Calculated properties

a-HfO₂ with a surface OH coverage of 6.7 per nm², reaction O-H* + Hf(MeCp)2Me(OMe) → O-Hf(MeCp)2(OMe)* + CH4 (Hf(MeCp)2Me(OMe) = methoxo(methyl)bis(methylcyclopentadienyl)hafnium) at a full inhibitor layer of acetylacetone (enol) (bound by Hacac + OH* → C5H7O2* + H2O; 3.3 per nm²), surface cell area 1.19 nm² by HSE06-D3(BJ)//r2SCAN+rVV10 (remark: not checked against measurements; a surface atom is drawn up, over an unknown barrier; one patch of a glass that a learned potential made; the separated products may be too high) => energy of the separated products relative to the separated reactants 0.20 eV
ferroelectric LN [R3c], Ru_Li defect by hybrid DFT (HSE06) => ZPL position for hole capture by a center of charge +2 2.62 eV, reorganization energy for hole capture by the q = +2 defect 1.02 eV, avg. phonon energy (h⁺ capture at q = +2) 70 meV, lower limit of the Huang-Rhys parameter for hole capture at q = +2 14.6, classical energy barrier for hole capture by multiphonon emission at charge +2 0.63 eV, PL peak position for radiative hole capture by the +2 charge state 1.60 eV
the gas-phase protolysis GaF3 + HCl → GaClF2 + HF by PW6B95-D3(BJ)//ωB97X-D3(BJ) (remark: the same calculation in ωB97M-V missed its lab check on activation energies) => ΔH‡ (298 K, singlet path, vs. separated reactants) -33.6 kJ/mol
otherwise H-terminated Si(001)-(2×1) with rebonded SB steps, reaction SnH4(g) → SnH3* + H* (dissociative adsorption) at two neighbouring rebonded atoms at a step's foot (bare Si and bare Si), 4.73 nm² supercell by r2SCAN+rVV10 => zero-point correction to ΔE_rxn, from the separated reactants to the product 0.07 eV
tetragonal (P42/nmc) HfO2 with Al on 6.25% of the cation sites and Ta on 6.25% of the cation sites, clamped to the polar phase's (001) plane at +2% biaxial strain, in its own lowest orientation, one quasi-random Hf28Al2Ta2O64 cell by r2SCAN+rVV10 (remark: the tetragonal cell is distorted, and is tetragonal only on average) => average Bader charge per Al atom 2.59 e, average Bader charge per Hf atom 2.73 e, average Bader charge per Ta atom 3.04 e, average Bader charge per O atom -1.37 e
LiCu2Ge [Fm-3m], r2SCAN structure by PBEsol + Boltzmann transport with a constant mean free path (remark: the same calculation in r2SCAN missed its lab check) => n_H(295 K) from the magnitude of the mean Hall coefficient 4.01 ×10²² cm⁻³, Hall mobility μ_H at 295 K per nanometer of mean free path 1.67 cm2/V·s
SiMe3(NHSiMe3) adsorbed on bare W(110), coverage 0.88 per nm², reacted: split into Si2C5H16N (on W) and CH3 (on W), 1 Si-C bond opened by r2SCAN+rVV10 (remark: this method missed its lab check; other products may be lower) => ΔE_ads, reactive, from the gas phase (exothermic < 0) -2.49 eV
disordered RuO2 layer on Ru(0001), with 3.8 OH per nm² (a model of ruthenium's native oxide), reaction O-H* + Ru(tmm)(CO)3 → O-Ru(CO)3(tmm·H)* (Ru(tmm)(CO)3 = tricarbonyl(trimethylenemethane)ruthenium), 1.57 nm² cell by optB88-vdW//r2SCAN+rVV10 (remark: not checked against measurements; its electronic state is in doubt; one patch of a glass that a learned potential made) => reaction energy from the separated reactants to the adsorbed products -1.41 eV
Si₃₀C₁₀O₅₅H₃₀ model of organosilicate glass (SiCOH) with a methyl-to-silicon ratio of 1:3, reaction Si-CH3 + HF → Si-F + CH4 of one molecule with one Si-CH3 bond, a single 1.84 Å bond, picked for its low TS energy, between the attacked Si (bound to 3 O, 1 C) and the leaving C (bound to 3 H, 1 Si, angles to the bond 110°, 111°, 112°) by r2SCAN on r2SCAN+rVV10 geometries (remark: not checked against measurements; the glass is a bond-switching model) => energy of the pre-reaction complex relative to the gas-phase molecule and the bare glass -0.32 eV
H on Se's site in free-standing monolayer 1T-HfSe2 by r2SCAN+rVV10 with spin–orbit coupling (remark: a shallow level, mostly set by the cell's size; depends on the cell's size; such values missed their lab check) => (+/0) donor level above the valence band 0.59 eV, (+/0) donor level below the conduction band 0.19 eV, (+1/0) charge transition level relative to the vacuum level -5.12 eV
the gas-phase dissociative electron attachment e⁻ + SnH3(SH) → SnH3⁻ + SH by r2SCAN-D4//ωB97X-D3(BJ) (remark: not checked against measurements) => thermochemical onset at 0 K 1.15 eV
a-TiO₂ with a surface OH coverage of 4.1 per nm², MoCl5 adsorbed on a full inhibitor layer of 3-hexyne (bound by hexyne + H* → C6H11*; 2.7 per nm²), surface cell area 1.46 nm² by optB88-vdW//r2SCAN+rVV10 (remark: not checked against measurements; one patch of a glass that a learned potential made) => molecular adsorption energy (negative if bound) -1.00 eV